Calculated properties

| crystal | case | theory | remark | result |
|---|---|---|---|---|
| amorphous Ga-Zn oxide (Ga:Zn = 2:1) | O atom (bonded to 2 Ga and 1 Zn; 3.38 Å from the defect) at an O vacancy (charge 0; the missing O was bonded to 3 Ga; nearest metals Ga at 1.6 Å, Ga at 1.7 Å, Ga at 2.4 Å, Ga at 2.8 Å and Zn at 3.1 Å) | LAK on r²SCAN geometries | such values missed their lab check; a learned potential made the glass; includes a lasting rearrangement of the glass | NQCC C_Q for ¹⁷O 4.67 MHz |
| amorphous In-Ga-Zn oxide (In:Ga:Zn = 1:3:2) | O atom (bonded to 3 Ga; 3.75 Å from the defect) at an O vacancy holding two H (charge 0; as two H on metals; the missing O was bonded to 2 Ga and 1 Zn; nearest metals Ga at 1.7 Å, Zn at 2.0 Å, Ga at 2.0 Å, Ga at 3.1 Å and In at 3.4 Å) | HSE06 on r²SCAN geometries | such values missed their lab check; a learned potential made the glass | NQCC C_Q for ¹⁷O 6.67 MHz |
| a-In-Ga-O (cation ratio In:Ga = 1:2) | O atom (neighbours Ga at 1.88 Å (which has 5 O), Ga at 2.02 Å (6 O), In at 2.17 Å (6 O), In at 2.33 Å (6 O); 2.68 Å from the defect) at an O vacancy (charge +2; the missing O was bonded to 1 In and 2 Ga; nearest metals Ga at 2.1 Å, In at 2.1 Å, Ga at 2.2 Å, Ga at 2.6 Å and Ga at 3.4 Å) | r2SCAN | such values missed their lab check; a learned potential made the glass; includes a lasting rearrangement of the glass | NQCC C_Q for ¹⁷O 0.58 MHz; quadrupolar asymmetry 0.03 |
| amorphous multicomponent oxide with In, Ga and Zn cations in a mole ratio of 1:3:6 | O atom (bonded to 2 In and 2 Zn; 2.83 Å from the defect) at an O vacancy (charge +2; the missing O was bonded to 4 Zn; nearest metals Zn at 2.2 Å, Zn at 2.3 Å, Zn at 2.5 Å, Zn at 2.6 Å and Zn at 2.7 Å) | LAK on r²SCAN geometries | such values missed their lab check; a learned potential made the glass | NQCC C_Q for ¹⁷O 2.37 MHz |
| amorphous InGaZnO4 of low density (5.24 g/cm³) | O atom (bonded to 3 In and 1 Zn; 3.28 Å from the defect) at an O vacancy (charge +2; the missing O was bonded to 2 In and 1 Ga; nearest metals In at 2.4 Å, Ga at 2.5 Å, In at 2.6 Å, Ga at 3.2 Å and In at 3.4 Å) | LAK on r²SCAN geometries | such values missed their lab check; a learned potential made the glass | NQCC C_Q for ¹⁷O 2.65 MHz |
| a-In-Ga-O (cation ratio In:Ga = 3:1) | O atom (neighbours In at 2.18 Å (which has 5 O), In at 2.20 Å (6 O), In at 2.22 Å (5 O), In at 2.40 Å (6 O); 2.4 Å from the defect) at an O vacancy holding one H (charge +1; as H on metal; the missing O was bonded to 4 In; nearest metals In at 2.0 Å, In at 2.4 Å, In at 2.5 Å, In at 2.6 Å and In at 3.2 Å) | HSE06 on r²SCAN geometries | such values missed their lab check; a learned potential made the glass | NQCC C_Q for ¹⁷O -1.63 MHz; quadrupolar asymmetry 0.48 |
| amorphous multicomponent oxide with In, Ga and Zn cations in a mole ratio of 1:2:1 | O atom (bonded to 2 In and 2 Zn; 3.10 Å from the defect) at an O vacancy holding one H (charge -1; as H on metal; the missing O was bonded to 1 In, 1 Ga and 1 Zn; nearest metals In at 2.0 Å, Zn at 2.1 Å, Ga at 2.6 Å, Ga at 3.2 Å and Zn at 3.5 Å) | r2SCAN | such values missed their lab check; a learned potential made the glass; metals trap two of the electrons, and in HSE06 such forms are almost never as stable as charge +1; includes a lasting rearrangement of the glass | NQCC C_Q for ¹⁷O 1.66 MHz; quadrupolar asymmetry 0.66 |
| amorphous In-Ga oxide (In:Ga = 1:1) | O atom (bonded to 3 In and 1 Ga at 1.85 to 2.28 Å), defect-free, quenched sample 4 | r²SCAN with semicore states | such values missed their lab check; a learned potential made the glass | NQCC C_Q for ¹⁷O -2.03 MHz |